DFT results

| Compound | Symmetry | System | Functional | Calculated widest gap near the Fermi level [eV] | Net spin moment of the cell [μB] | Largest spin moment on one atom [μB] |
|---|---|---|---|---|---|---|
| monoclinic RbKAuSb | P2_1/m | Ca(Rb) center, substituted fraction x = 1/8 | DFT-HSE06 | 0.568 | 1 | 0.038 |